First-principles data

DFT (LDA) gives Ge substituting for As (site 2 of 2) in B3N2As (P3m1) (1 in 8) a density of states within about 0.4 eV of the Fermi level of 0.081 states/eV per atom.
DFT (r2SCAN) predicts that a neutral Sc vacancy in Sc$_2$AgGa$_2$ (P4/mbm, tetragonal) (cell size N$_{atoms}$ = 30) has a density of states within about 0.4 eV of the Fermi level of 0.627 states/eV per atom.
DFT (r2SCAN) predicts that neutral antisite Ir on the Al sublattice (11-fold site) in HfIrAl$_5$ (P4/mmm, tetragonal) (cell size N$_{atoms}$ = 56) has a density of states within about 0.4 eV of the Fermi level of 0.293 states/eV per atom.
r2SCAN-L predicts that Re replacing vanadium in A15 V$_3$Ge (Pm$\bar{3}$n, cubic) (site fraction 1/24) has a density of states within about 0.4 eV of the Fermi level of 1.166 states/eV per atom.
DFT (LDA) gives ZrRuIr$_2$ (P4/mmm, tetragonal) a density of states within about 0.4 eV of the Fermi level of 0.982 states/eV per atom.
r2SCAN+SOC gives a neutral Ge interstitial in Sn$_7$Ge$_4$Si (P3m1, trigonal) (cell size N$_{atoms}$ = 36) a density of states within about 0.4 eV of the Fermi level of 0.201 states/eV per atom.
rVV10 predicts that Fe substituting for Hf (13-fold site) in Hf3Te2 (I4/mmm) (1 in 15) has a density of states within about 0.4 eV of the Fermi level of 0.640 states/eV per atom, a spin polarisation near the Fermi level of -3.13 %, a net spin moment of the cell of 1.278 μB and a largest spin moment on one atom of 1.996 μB.
r2SCAN+rVV10+SOC predicts that a neutral Mg vacancy (14-fold site) in ordered Ba$_{0.75}$Sr$_{0.25}$Mg (P4/mmm, tetragonal) (cell size N$_{atoms}$ = 32) has a density of states within about 0.4 eV of the Fermi level of 0.959 states/eV per atom.
optB88-vdW gives copper(II) aluminate (Fd$\bar{3}$m, cubic) a density of states within about 0.4 eV of the Fermi level of 0.517 states/eV per atom, a spin polarisation near the Fermi level of -57.58 % and a largest spin moment on one atom of 0.577 μB.
DFT-PBEsol predicts that a neutral Hf vacancy (12-fold site) in Hf$_3$Cu$_6$Ga$_5$ (C2/m, monoclinic) (cell size N$_{atoms}$ = 28) has a density of states within about 0.4 eV of the Fermi level of 0.444 states/eV per atom.
rVV10 gives Bi substituting for Se (site 2 of 2) in NbSe2 (P63/mmc) (1 in 32) a density of states within about 0.4 eV of the Fermi level of 0.664 states/eV per atom.
DFT (LDA) predicts that In substituting for Pt in NbPt2 (Immm) (1 in 18) has a density of states within about 0.4 eV of the Fermi level of 0.544 states/eV per atom.
DFT (LDA) gives Ta replacing Zr in Zr$_2$Fe$_2$In (P4/mbm, tetragonal) (site fraction 1/12) a density of states within about 0.4 eV of the Fermi level of 1.073 states/eV per atom, a spin polarisation near the Fermi level of -22.43 %, a net spin moment of the cell of 14.9 μB and a largest spin moment on one atom of 1.497 μB.
HISS predicts that a neutral N vacancy (next to 4 Mo and 1 Ta) in Ta$_2$MoN$_3$ (Pmc2$_1$, orthorhombic) (cell size N$_{atoms}$ = 24) has a density of states within about 0.4 eV of the Fermi level of 0.181 states/eV per atom.
r2SCAN+SOC gives Zr$_2$Ru$_{12}$Si$_7$ (P$\bar{6}$, hexagonal) a density of states within about 0.4 eV of the Fermi level of 0.765 states/eV per atom.
HSEsol predicts that Hf replacing Zr in ScZrBi (I4/mmm, tetragonal) (site fraction 1/10) has a density of states within about 0.4 eV of the Fermi level of 0.736 states/eV per atom.
hybrid DFT (HSE06) predicts that a neutral B interstitial in LaCr$_6$S$_8$ (R$\bar{3}$, rhombohedral) (cell size N$_{atoms}$ = 30) has a density of states within about 0.4 eV of the Fermi level of 0.316 states/eV per atom.
hybrid DFT (HSE06) predicts that Ba$_4$SrCa$_3$Bi$_4$ (I$\bar{4}$2m, tetragonal) has a density of states within about 0.4 eV of the Fermi level of 1.038 states/eV per atom, a highest zone-centre vibration of the computed cell of 177.7 cm⁻¹ and an energy of mixing from BaCaBi and BaSrBi in the P4/nmm structure of 4.511 meV/atom.
AM05 predicts that CaNi4Sn2 (I4/mcm) has a density of states within about 0.4 eV of the Fermi level of 0.712 states/eV per atom.
hybrid DFT (HSE06) gives a neutral Si vacancy (site 5 of 6) in VMoPt$_4$Si$_6$ (Pm, monoclinic) (cell size N$_{atoms}$ = 24) a density of states within about 0.4 eV of the Fermi level of 0.288 states/eV per atom.
HISS gives a neutral B interstitial in SrPtAl$_2$ (R$\bar{3}$m, rhombohedral) (cell size N$_{atoms}$ = 32) a density of states within about 0.4 eV of the Fermi level of 0.322 states/eV per atom.
DFT-PBEsol gives Bi replacing Si (site 3 of 3) in Fe$_{11}$Si$_5$ (Pm$\bar{3}$m, cubic) (with 20% bismuth) a density of states within about 0.4 eV of the Fermi level of 0.849 states/eV per atom, a spin polarisation near the Fermi level of 18.91 %, a net spin moment of the cell of 13.99 μB and a largest spin moment on one atom of 2.713 μB.
DFT-PBEsol gives Ta3Nb3W4Mo4 (Cmmm) a density of states within about 0.4 eV of the Fermi level of 0.622 states/eV per atom, a shear modulus (Hill average) of 100.9 GPa, a Young's modulus (Hill average) of 267.1 GPa, a highest zone-centre vibration of the computed cell of 262.6 cm⁻¹, an energy of mixing from Ta3W2Mo2 and Nb3W2Mo2 in the Fmmm structure of -0.814 meV/atom and a Poisson's ratio (Hill average) of 0.324.
SG4 gives Rh replacing Ir (4-fold site) in BaIr$_2$Sn$_2$ (Cmme, orthorhombic) (site fraction 1/12) a density of states within about 0.4 eV of the Fermi level of 0.595 states/eV per atom.
DFT-PBEsol predicts that Si replacing As (next to 1 Ga and 3 In) in In$_2$Ga$_2$BAs$_5$ (R3m, rhombohedral) (with 5% silicon) has a density of states within about 0.4 eV of the Fermi level of 0.101 states/eV per atom.
r2SCAN-L predicts that a neutral B vacancy in Ca$_3$Ir$_2$B (C2/c, monoclinic) (cell size N$_{atoms}$ = 24) has a density of states within about 0.4 eV of the Fermi level of 0.443 states/eV per atom.
DFT (r2SCAN) predicts that Ru replacing Rh in Rh$_2$CuGe (Fm$\bar{3}$m, cubic) (site fraction 1/16) (remark: doubtful) has a density of states within about 0.4 eV of the Fermi level of 0.465 states/eV per atom.
hybrid DFT (HSE06) gives Rh2Ni5Al7 (P2/m) a density of states within about 0.4 eV of the Fermi level of 0.298 states/eV per atom.
DFT (r2SCAN) predicts that CaRh$_2$Ge$_2$ (I4/mmm, tetragonal) has a density of states within about 0.4 eV of the Fermi level of 0.330 states/eV per atom.
DFT-PBEsol predicts that As replacing Sb in Ti$_5$CuSb$_3$ (P6$_3$/mcm, hexagonal) (site fraction 1/12) has a density of states within about 0.4 eV of the Fermi level of 0.738 states/eV per atom.
DFT (r2SCAN) gives a neutral Sn vacancy (site 2 of 2) in La$_{12}$InSn$_3$ (P4/mmm, tetragonal) (cell size N$_{atoms}$ = 32) a density of states within about 0.4 eV of the Fermi level of 1.267 states/eV per atom.
optB88-vdW predicts that TaWSe$_2$Te$_2$ (P3m1, trigonal) has a density of states within about 0.4 eV of the Fermi level of 0.410 states/eV per atom.